Within r2SCAN+rVV10, AgCaPO4 in No. 156 is found to have a net magnetization of 0.00 μB/atom. BaMgZnAs2 in No. 119 was studied in r2SCAN, where its net magnetization equals 0.00 μB/atom.